Compound & Symmetry & Method & Result \\
\hline
Ir4Al & I4/m & r²SCAN & incompressibility 310 GPa \\
Cu1 Nd1 S2 & P2$_{1}$/c, monoclinic & r²SCAN & mass per unit volume 5.66 g/cm3; energy relative to competing phases -34 meV atom⁻¹ \\